Calculated properties

- VCr2C (space group Cmcm), (023) surface, no spin: r²SCAN surface energy 3.3 J/m2
- magnesium vanadium oxide Mg7V5O12 (space group Cm): r2SCAN+U net magnetic moment 0.0 μB/atom
- lithium lanthanum arsenide Li9La2As5 (space group P63mc): HSE calculated least direct gap 2.16 eV, calculated band gap with spin-orbit coupling 1.44 eV
- CaPbBi2O8 (space group P2): r²SCAN shear modulus 41 GPa, Young's modulus 110 GPa
- manganese zinc antimonide Mn2Zn3Sb4 (space group R3m): r2SCAN+rVV10 density 6.78 g/cm³, energy above competing phases 168 meV/atom, cohesive energy 2.54 eV/atom, states at Fermi level 0.34 per eV per atom
- scandium indium selenide Sc3InSe6 (space group Pna21): r2SCAN+rVV10 calculated least direct gap 1.11 eV
- IrO6Te (space group R-3): HSE calculated least direct gap 1.11 eV
- Co-Ni-Pd compound Co15Ni2Pd (space group P-31m): r²SCAN density 9.13 g/cm³, energy above competing phases 46 meV/atom, cohesive energy 4.65 eV/atom, states at Fermi level 0.68 per eV per atom
- Li-Y-Co-Al compound LiYCo2Al2 (space group Imm2): r²SCAN shear modulus 44 GPa, Young's modulus 112 GPa
- CrO6RuSmSr (space group P21): r²SCAN formation energy -2.6 eV/atom
- Sr-Ni-Ag compound SrNiAg (space group Cmcm): r²SCAN density 6.14 g/cm³, energy above competing phases 210 meV/atom, cohesive energy 3.09 eV/atom, states at Fermi level 0.52 per eV per atom
- Co-Ni-Zn-Ga compound Co4Ni8Zn3Ga (space group Pm-3m): r²SCAN bulk modulus 188 GPa